With B2GP-PLYP-D3(BJ)//ωB97X-D3(BJ), we obtain for cleavage of the Mn(CO)₄–Cl bond in gas-phase MnCl(CO)₄ (remark: not checked against measurements; a ground state's spin is unsure; spin-contaminated) a bond dissociation energy at 0 K of 3.94 eV.
Calculations on gaseous OsH2⁺ (cation of: osmium dihydride) with ωB97M-V//ωB97X-D3(BJ) yield a multiplicity of the most stable spin state of 4.
Calculations on In_Hf in monoclinic HfO₂ in No. 14 (charge +1, spin 1, about C1 symmetry, nucleus: In with 7 O at 2.08 to 2.50 Å, part of the defect, 2.21 Å from the atom with the most spin) with DFT-HSE06 (remark: a lower, rearranged state exists; the sign means little, as η is near 1) yield a quadrupolar coupling constant C_Q of ¹¹⁵In of 125 MHz and an EFG asymmetry parameter η of 0.94.
Calculations on a C atom (bonded to 3 H and N; one of 2 alike) of intact adsorbed 1,3-dimethylimidazol-2-ylidene on dehydrated amorphous SiO₂ with strained, exposed Si sites and 1.4 free OH/nm² (coverage 0.69 per nm²) with r²SCAN+rVV10 (remark: one small patch, and a learned potential made the glass; the surface is metastable, as it has a lower form) yield a C-H bond length (min) of 1.08 Å, a d_max(C–H) of 1.09 Å, a length of the C–N bond of 1.46 Å and a height z (z = 0 at the top heavy atom of the adsorbate-free surface) of 0.6 Å.
Calculations on a free-standing wurtzite (P6_3mc) GaN(101̄0) slab with 7 cation layers (bare) with one-shot HSE06 on r²SCAN+rVV10 orbitals and geometries (remark: not checked against measurements) yield a γ_surf (mean of both faces) of 1.79 J/m2 and an energy referenced to the bulk hexagonal wurtzite (P63mc) crystal of 264.1 meV per cation.
With r²SCAN+rVV10//rev-vdW-DF2, we obtain for NH* on Ni(111) (remark: the same calculation in rev-vdW-DF2 missed its lab check) a formation energy ΔE_f with respect to gaseous NH₃ and H₂ of -0.22 eV.
Calculations on the gas-phase reaction Ga(dmap) → Ga + dmap (dmap: 1-dimethylamino-2-propoxo) with ωB97M(2)//PBE0-D3(BJ) (remark: not checked against measurements) yield a bond dissociation enthalpy at 298 K of 440.1 kJ/mol.
Calculations on Rh_6/β-Si₃N₄(101̄0), NH₂ density 4.5 nm⁻², NH density 4.5 nm⁻² (unreacted with the surface) with DFT-PBEsol (remark: the same calculation in r2SCAN+rVV10 missed its lab check; an atom lies within the surface; a lower flat form between the capping groups may have been missed) yield an energy of the heaped or upright form less the flat-lying form of -2.79 eV.
With ωB97M-V//ωB97X-D3(BJ), we obtain for gaseous Mg(NMe2) (name: (dimethylamido)magnesium) an energy of the optimised anion relative to the vertically formed anion of -0.07 eV.
Calculations on Cu_Ti in rutile TiO₂ in No. 136 (charge 0, spin 3/2, about C1 symmetry, nucleus: O with 1 Cu at 1.97 Å and 2 Ti at 2.14 to 2.17 Å, 1.97 Å from the atom with the most spin) with DFT-HSE06 (remark: a lower, rearranged state exists) yield a p-projected spin magnetization within the atom's PAW sphere of 0.840 electrons.
With r²SCAN + Boltzmann transport, we obtain for Ga in No. 63 (remark: the lattice has imaginary phonons at 295 K in one or more functionals) an electron-phonon resistivity at 673 K along [100] of 27.7 μΩ cm, a phonon-limited electrical resistivity along b at 673 K of 23.4 μΩ cm, an electron-phonon resistivity at 673 K along [001] of 18.1 μΩ cm and a phonon-limited electrical resistivity at 673 K, averaged over directions of 22.4 μΩ cm.
With r²SCAN+rVV10, we obtain for tetrakis(dimethylamido)hafnium adsorbed on a full inhibitor layer of butanoic acid (bound by nPrCOOH → C4H7O2* + ½ H2; 6.3 per nm²) on clean (0001) facet of Ru (1.57 nm² cell) a d_min(H_molecule–H_inhibitor) of 2.13 Å, a z(Hf, precursor) − z(top heavy atom, undisturbed layer) of 3.9 Å and a Bader charge of the adsorbate of 0.01 e.
Calculations on the gas-phase reaction ZnI → Zn + I with ωB97M-V//PBE0-D3(BJ) yield a bond dissociation enthalpy at 298 K of 93.3 kJ/mol, a ΔG (298 K, 1 bar) of 70 kJ/mol, a ΔG (500 K, 1 bar) of 54 kJ/mol and a ΔG (700 K, 1 bar) of 38 kJ/mol.
With RPBE on r²SCAN+rVV10 geometries, we obtain for Sb adatom on free-standing 1H-MoS₂ monolayer with a MoS_3 vacancy cut from the upper face, one Mo removed with three of its S neighbours (remark: not checked against measurements; leaving the opening costs more) a through-layer migration barrier for an atom landing on the upper face, relative to its landing site of 1.01 eV and a penetration barrier from below, relative to the landing site of 0.92 eV.
With rev-vdW-DF2, we obtain for CH₃CO* → CH₃C* + O* on Ni/Si-terminated NiSi(111) a r(C···O) of the scissile bond in the transition structure of 1.98 Å, an abs(ν_imag) at the TS, rigid slab of 314 cm-1, a transition-state net Bader charge of the adsorbate of -2.10 e and a zero-point energy contribution to the forward activation barrier of -0.05 eV.
Calculations on an adlayer of N(CH3)2 on Si/Ti-terminated C54-TiSi2(131) (axes a < b < c) (1.11 nm² cell) with optB88-vdW//rev-vdW-DF2 (remark: not checked against measurements; a forced packing, past saturation) yield a ΔE_f per adsorbate at θ = 6.3 nm⁻² (ref. CH₄(g), NH₃(g), H₂(g)) of 1.55 eV.